Computed values

Sc₂Ni₂Si (Immm, #71) / DFT (LDA) / computed band gap: 0.0 eV
K2SrZn2S4 (C2/m) / hybrid DFT (HSE06) / lowest optical phonon at the zone centre (negative if imaginary): 55.02 cm⁻¹
wurtzite CdO, under biaxial strain of +4.5% in the (10-10) plane / HISS / computed band gap: 1.8 eV [lab value: unstrained CdO (Fm-3m): optical gap 2.5 eV (direct)]
Ge₃Si₆C (Cm, #8), [001] axis strained uniaxially by -1.5% / DFT-PBEsol / energy relative to the unstrained cell: 2.537 meV/atom / uniaxial stress, positive in tension: -2.896 GPa
2H-WTe₂, under biaxial strain of +2.4% in the (0001) plane / rVV10 / lowest optical phonon at the zone centre (negative if imaginary): 20.48 cm⁻¹
KNaCdSe₂ (I-4m2, #119) / PET-OMAD-S (machine-learned potential) / lowest optical phonon at the zone centre (negative if imaginary): 47.82 cm⁻¹
SrLaLiSSe₂ (Cmcm, #63) / r2SCAN+SOC (remark: doubtful: it includes the strain energy of another functional's geometry) / formation energy: -2.1 eV/atom
TiV (Pm-3m) / r2SCAN-L (remark: not the ground state; doubtful) / formation energy: 0.1 eV/atom
BeZn2S3 (Imm2) / vdW-DF3-opt2 / bulk modulus: 81 GPa
LaAgZnAs₂ (P3m1, #156) / DFT-PBEsol / formation energy: -0.7 eV/atom
BaMoF₆ (R-3m, #166) / MACE-MPA-0 (machine-learned potential) / volume: 16 Å³/atom
TiPdPtIn (F-43m, #216) / r2SCAN+D3(BJ)-ATM+SOC / volume: 16 Å³/atom